Simulation summary

## monoclinic FeLiSiO₄ [Pc, No. 7]
r2SCAN+U shifted to the HSE06 gap results
refractive index extrapolated to infinite wavelength: 1.72
optical dielectric constant: 2.97
refractive index at 589 nm: 1.76
long-wavelength birefringence: 0.066
optical birefringence at 589 nm: 0.075
Abbe value: 28

## rhombohedral SnPb₄PoS₄ [R3m, No. 160]
HSE06 hybrid DFT results
theoretical smallest direct band-gap energy E_g,dir: 0.54 eV
theoretical SOC-corrected band gap: 0.00 eV

## trigonal Al₅₁Cr₇Ca₄ [P3̄m1, No. 164]
r2SCAN meta-GGA results
theoretical E_g: 0.00 eV

## monoclinic Ba₂P₇Br [P2₁/m, No. 11]
r2SCAN+rVV10 results
single-crystal elastic constant C44: 18.0 GPa
single-crystal elastic constant C55: 23.6 GPa
single-crystal elastic constant C66: 18.4 GPa
single-crystal elastic constant C15: -2.9 GPa
single-crystal elastic constant C25: -1.9 GPa
single-crystal elastic constant C35: -0.5 GPa

## K3PaNp2O9 [P-3m1]
r2SCAN meta-GGA results
separation of the two highest valence bands in the VBM spin channel: 0.54 eV

## monoclinic Co₃NbP₄O₁₆ [Pm, No. 6]
r2SCAN+U results
Co 3d PDOS per atom integrated over occupied states: 7.0
centroid of the occupied Co 3d PDOS (E_VBM = 0): -3.65 eV
Nb 4d PDOS per atom integrated over occupied states: 2.5
centroid of the occupied Nb 4d PDOS (E_VBM = 0): -6.09 eV
P 3p PDOS per atom integrated over occupied states: 1.0
centroid of the occupied P 3p PDOS (E_VBM = 0): -6.24 eV

## orthorhombic MgTl₂KF₅ [Immm, No. 71]
r2SCAN meta-GGA results
theoretical E_g: 3.89 eV

## Fe5Ga2Al [I4/mmm]
r2SCAN meta-GGA results
mean imaginary dielectric constant ε₂ due to interband transitions at wavelengths of 800 to 2500 nm: 24

## orthorhombic Pt₄RhLa [Cmmm, No. 65]
r2SCAN meta-GGA results
electronic DOS at the Fermi energy: 0.53 per eV per atom

## orthorhombic Pt₂TbSi [Pnma, No. 62]
r2SCAN meta-GGA results
reflectance at 450 nm: 48 %
reflectance at 550 nm: 52 %
reflectance at 633 nm: 51 %
reflectance at 650 nm: 51 %

## PdPt6Zn5 [Immm]
r2SCAN meta-GGA results
enthalpy of formation: -0.55 eV/atom

## monoclinic Sn₂Au₂Sb [Cc, No. 9]
r2SCAN+rVV10 results
cell volume per atom: 24.7 Å^3/atom

## FeCoRh2 [P4/mmm]
r2SCAN meta-GGA results
cell volume per atom: 13.2 Å^3/atom

## rhombohedral Hf₇Ba₂O₁₆ [R3̄, No. 148]
r2SCAN meta-GGA results
single-crystal elastic constant C15: 12.7 GPa

## tetragonal Ga₃NiY [I4̄m2, No. 119]
r2SCAN meta-GGA results
Y 4d PDOS at E_F (states/eV/Y atom): 0.70
Ni 3d PDOS at E_F (states/eV/Ni atom): 0.69
Ga 4s PDOS at E_F (states/eV/Ga atom): 0.022
Ga 4p PDOS at E_F (states/eV/Ga atom): 0.25

## monoclinic CaSrSb₂As₂ [Pm, No. 6]
r2SCAN+rVV10 results
color coordinate L*: 78
a*: 0.00
yellowness (b*): 8
CIE 1976 a,b chroma: 8

## tetragonal GaAu₃Ba₂Sb₄ [P4̄m2, No. 115]
r2SCAN+rVV10 results
single-crystal elastic constant C11: 82.5 GPa
single-crystal elastic constant C12: 61.7 GPa
single-crystal elastic constant C13: 54.2 GPa
single-crystal elastic constant C33: 89.2 GPa
single-crystal elastic constant C44: 30.8 GPa
single-crystal elastic constant C66: 20.8 GPa

## tetragonal CoMnScSi₂ [I4̄m2, No. 119]
r2SCAN meta-GGA results
site-resolved magnetic moment (Mn): 2.84 μB
site-resolved magnetic moment (Co): 0.78 μB
site-resolved magnetic moment (Si): -0.05 μB

## monoclinic TaMnSe₄ [P2/m, No. 10]
r2SCAN+rVV10 results
magnitude of the spin contribution to the manganese magnetic moment in the presence of SOC: 3.70 μB
magnitude of the spin contribution to the tantalum magnetic moment in the presence of SOC: 0.16 μB
net spin magnetisation including spin-orbit coupling: 3.79 μB per formula unit

## orthorhombic Ti₂YLaO₆ [Pmc2₁, No. 26]
r2SCAN+U results
antiferromagnetic transition temperature: 54 K
mean-field ordering temperature: 73 K
Curie-Weiss temperature θ_CW: 45 K
spin wave (SW) bandwidth W_SW: 66 meV
fastest spin-wave speed: 6.0 km/s

## orthorhombic Zn₅RhZr₆ [Immm, No. 71]
r2SCAN meta-GGA results
real part ε_1 of the complex permittivity for 633 nm light: 1.9
ε_2 at 633 nm: 24

## Tc6PdPt [P-6m2]
r2SCAN meta-GGA results
mean imaginary dielectric constant ε₂ due to interband transitions at wavelengths of 800 to 2500 nm: 51

## CsBiSnS3 [P21/m]
r2SCAN+rVV10 results
enthalpy of formation: -0.78 eV/atom

## tetragonal Al₂SrGe₂ [I4/mmm, No. 139]
r2SCAN meta-GGA results
ε_2 at 0.5 eV excluding the intraband (Drude) term: 7.0
ε_2 at 0.75 eV excluding the intraband (Drude) term: 3.5
ε_2 at 1 eV excluding the intraband (Drude) term: 4.4
ε_2 at 1.25 eV excluding the intraband (Drude) term: 6.0
ε_2 at 1.5 eV excluding the intraband (Drude) term: 7.5
ε_2 at 2 eV excluding the intraband (Drude) term: 13